1. cubic HfNa8P4 [Fd-3m]: r2SCAN conduction-band effective mass 0.63 m0
2. triclinic VPbF6 [P-1]: r2SCAN+U conduction-band effective mass 12.00 m0